Computed values

[r²SCAN+rVV10] OH-terminated α-cristobalite SiO2(101) with 4.9 single Si-OH groups per nm², band of the O-H stretch of weakly hydrogen-bonded OH bonded to Si (2 modes per cell) at the reacting site before the step B-O-H* + HfCl4 → B-O-HfCl3* + HCl (earlier: BCl3 binds at O-H and loses Cl as HCl, then H2O replaces the grafted group's Cl with OH, releasing HCl (twice)), 1.6 nm² per periodic cell (remark: such values missed their lab check in r2SCAN+rVV10): harmonic wavenumber of the band's lowest mode = 3742 cm-1, harmonic wavenumber of the band's highest mode = 3759 cm-1
[HSE06 ΔSCF on r²SCAN+rVV10 geometries] fluorinated monoclinic HfO2(-111) surface (18.3 F/nm²), surface Hf atom (bonded to 4 F and 4 O; 2.2 Å below the adsorbate-free surface's top heavy atom) beside intact adsorbed W(CO)6, θ = 0.76 nm⁻² (remark: its lab check passed, but had no case like this; the surface is metastable, as it has a lower form; a bond of the surface opens; less sure, as electrons probably drifted into a level that the hole pulls down; less sure for a transition metal in a compound): core-level Hf 4f7/2 binding-energy shift (relative to the substrate's own line) = 0.99 eV